Simulation summary

C$_{11}$H$_{10}$BF$_{2}$IN$_{2}$ [P$\bar{1}$, #2] was studied in r2SCAN with spin–orbit coupling, where its spin-splitting energy ΔE (VB) equals 0.00 meV, its linear-in-k valence-band spin-splitting parameter equals 0.00 eV Å, its CB spin splitting equals 0.00 meV and its conduction band spin splitting parameter α$_{c}$ equals 0.00 eV Å.
C$_{10}$H$_{10}$N$_{4}$O [P$\bar{1}$, #2] was studied in r2SCAN with spin–orbit coupling, where its spin-splitting energy ΔE (VB) equals 0.00 meV, its linear-in-k valence-band spin-splitting parameter equals 0.00 eV Å, its CB spin splitting equals 0.00 meV and its conduction band spin splitting parameter α$_{c}$ equals 0.00 eV Å.
Within r2SCAN with spin–orbit coupling, C$_{15}$H$_{13}$NO$_{5}$S [P$\bar{1}$, #2] is found to have a spin-splitting energy ΔE (VB) of 0.00 meV, a linear-in-k valence-band spin-splitting parameter of 0.00 eV Å, a CB spin splitting of 0.00 meV and a conduction band spin splitting parameter α$_{c}$ of 0.00 eV Å.
Within r2SCAN with spin–orbit coupling, NaYCr$_{2}$O$_{8}$ [I$\bar{4}$m2, #119] is found to have a spin-splitting energy ΔE (VB) of 0.00 meV and a CB spin splitting of 0.00 meV.
K$_{2}$LiTe$_{2}$ [C2/m, #12] was studied in r2SCAN with spin–orbit coupling, where its spin-splitting energy ΔE (VB) equals 0.00 meV, its linear-in-k valence-band spin-splitting parameter equals 0.00 eV Å, its CB spin splitting equals 0.00 meV and its conduction band spin splitting parameter α$_{c}$ equals 0.00 eV Å.
Within r2SCAN with spin–orbit coupling, C$_{14}$H$_{10}$Cl$_{2}$Cu$_{2}$N$_{4}$ [P2$_{1}$/c, #14] is found to have a spin-splitting energy ΔE (VB) of 0.00 meV, a linear-in-k valence-band spin-splitting parameter of 0.00 eV Å, a CB spin splitting of 0.00 meV and a conduction band spin splitting parameter α$_{c}$ of 0.00 eV Å.
Within r2SCAN with spin–orbit coupling, SrCaSn [F-43m] is found to have a spin-splitting energy ΔE (VB) of 0.00 meV, a linear-in-k valence-band spin-splitting parameter of 0.11 eV Å, a CB spin splitting of 0.00 meV and a conduction band spin splitting parameter α$_{c}$ of 0.05 eV Å.
BaPbSe2 [Pmm2] was studied in r2SCAN with spin–orbit coupling, where its spin-splitting energy ΔE (VB) equals 44 meV, its linear-in-k valence-band spin-splitting parameter equals 0.71 eV Å, its CB spin splitting equals 300 meV and its conduction band spin splitting parameter α$_{c}$ equals 3.3 eV Å.
ordered Hg$_{0.8}$Cd$_{0.2}$F$_{2}$ [I4/m, #87] was studied in r2SCAN with spin–orbit coupling, where its spin-splitting energy ΔE (VB) equals 0.00 meV, its linear-in-k valence-band spin-splitting parameter equals 0.00 eV Å, its CB spin splitting equals 0.00 meV and its conduction band spin splitting parameter α$_{c}$ equals 0.00 eV Å.
KHTeOF$_{4}$ [P2$_{1}$, #4] was studied in r2SCAN with spin–orbit coupling, where its spin-splitting energy ΔE (VB) equals 5 meV, its linear-in-k valence-band spin-splitting parameter equals 0.06 eV Å, its CB spin splitting equals 27 meV and its conduction band spin splitting parameter α$_{c}$ equals 0.13 eV Å.
Within r2SCAN with spin–orbit coupling, Al$_{2}$S$_{3}$ [R$\bar{3}$c, #167] is found to have a spin-splitting energy ΔE (VB) of 0.00 meV, a linear-in-k valence-band spin-splitting parameter of 0.00 eV Å, a CB spin splitting of 0.00 meV and a conduction band spin splitting parameter α$_{c}$ of 0.00 eV Å.
Within r2SCAN with spin–orbit coupling, Cs3TlCl6 [P21/c] is found to have a spin-splitting energy ΔE (VB) of 0.00 meV, a linear-in-k valence-band spin-splitting parameter of 0.00 eV Å, a CB spin splitting of 0.00 meV and a conduction band spin splitting parameter α$_{c}$ of 0.00 eV Å.
Mg$_{2}$NbPt$_{3}$Sb$_{3}$ [Cc, #9] was studied in r2SCAN with spin–orbit coupling, where its spin-splitting energy ΔE (VB) equals 13 meV, its linear-in-k valence-band spin-splitting parameter equals 0.38 eV Å, its CB spin splitting equals 0.00 meV and its conduction band spin splitting parameter α$_{c}$ equals 0.19 eV Å.
Within r2SCAN with spin–orbit coupling, Ca$_{2}$ZnO$_{3}$ [Cmc2$_{1}$, #36] is found to have a spin-splitting energy ΔE (VB) of 1 meV and a CB spin splitting of 0.00 meV.
MgTiN$_{2}$ [R$\bar{3}$m, #166] was studied in r2SCAN with spin–orbit coupling, where its spin-splitting energy ΔE (VB) equals 0.00 meV, its linear-in-k valence-band spin-splitting parameter equals 0.00 eV Å, its CB spin splitting equals 0.00 meV and its conduction band spin splitting parameter α$_{c}$ equals 0.00 eV Å.
Within r2SCAN with spin–orbit coupling, C$_{15}$H$_{14}$N$_{2}$O$_{4}$ [C2/c, #15] is found to have a spin-splitting energy ΔE (VB) of 0.00 meV, a linear-in-k valence-band spin-splitting parameter of 0.00 eV Å, a CB spin splitting of 0.00 meV and a conduction band spin splitting parameter α$_{c}$ of 0.00 eV Å.